{"compound": "Ti + Te system (two neutral atoms in free space)", "system": "lowest-energy electronic solution found, head-on encounter, energy as ECM", "method": "scalar-relativistic r2SCAN", "remark": "not checked against measurements; r2SCAN's free Ti atom has a configuration that isn't the lowest in CCSD(T)", "classical turning point at 1 eV [Å]": 1.891, "classical turning point at 3 eV [Å]": 1.821, "classical turning point at 10 eV [Å]": 1.660, "classical turning point at 30 eV [Å]": 1.430, "classical turning point at 100 eV [Å]": 1.137}